Simulation summary

Sm6NiBr10 [P-1]; r2SCAN+rVV10; nearest-neighbour Sm–Ni distance 2.66 Å; nearest-neighbour Sm–Br distance 2.85 Å
CeCm₅N₆ [C2/m]; DFT-r2SCAN; nearest-neighbour Ce–N distance 2.47 Å; dNN(Cm–N) 2.51 Å
Zr5Sn3O [P63/mcm]; DFT-r2SCAN; nearest-neighbour Zr–O distance 2.42 Å; Zr–Zr nearest-neighbor distance 2.88 Å; nearest-neighbour Zr–Sn distance 2.95 Å
Cd3In [Pm-3m]; DFT-r2SCAN; Cd–Cd nearest-neighbor distance 3.18 Å; nearest-neighbour Cd–In distance 3.18 Å
Ac₂IrK₂O₇ [R3̄c]; DFT-r2SCAN; nearest-neighbour Ir–O distance 1.94 Å; nearest-neighbour Ac–O distance 2.32 Å; nearest-neighbour K–O distance 2.73 Å
MoNiSi [P21/m]; DFT-r2SCAN; nearest-neighbour Ni–Si distance 2.26 Å; nearest-neighbour Mo–Si distance 2.45 Å
Tl3PaU2Te6 [C2/m]; r2SCAN+rVV10; nearest-neighbour Pa–Te distance 3.12 Å; nearest-neighbour U–Te distance 3.15 Å; nearest-neighbour Tl–Te distance 3.42 Å
Ca₄CuNi₃ [Pmm2]; DFT-r2SCAN; Ni–Ni nearest-neighbor distance 2.25 Å; nearest-neighbour Ni–Cu distance 2.33 Å; nearest-neighbour Ca–Ni distance 2.84 Å; nearest-neighbour Ca–Cu distance 2.98 Å